With r2SCAN+rVV10, we obtain for tetrakis(dimethylamido)hafnium adsorbed on a full inhibitor layer of HCOOH (bound by HCOOH + OH* → CHO2* + H2O; 4.1 per nm²) on a-SiO2 with a surface OH coverage of 4.1 per nm² (1.45 nm² supercell) (remark: not checked against measurements; one patch of a glass that a learned potential made; the slab has a lower form) a molecular adsorption energy (negative if bound) of -0.92 eV.